{"compound": "MgS2Zn", "space_group": "Pmmn, #59", "method": "DFT (PBEsol)", "remark": "without LO-TO splitting", "highest phonon wavenumber at q = 0 (without LO–TO splitting) [1/cm]": 319}